{"compound": "w-AlN(0001) capacitor (Pt(111) electrodes, shorted, V = 0)", "system": "12 cation planes thick, fcc Pt strained to fit the film, abrupt single-domain model, at the interface that the polarization points away from", "method": "r2SCAN+rVV10", "remark": "not checked against measurements; an electrode reconstructed", "density of atomic contacts across the interface between film-side N and electrode-side Pt [per nm²]": 12.0, "shortest contact distance between film N and electrode Pt atoms [Å]": 2.16, "mean interfacial bond length between film N and electrode Pt [Å]": 2.16, "density of atomic contacts across the interface between film-side Al and electrode-side Pt [per nm²]": 28.0, "shortest contact distance between film Al and electrode Pt atoms [Å]": 2.79, "mean interfacial bond length between film Al and electrode Pt [Å]": 3.00}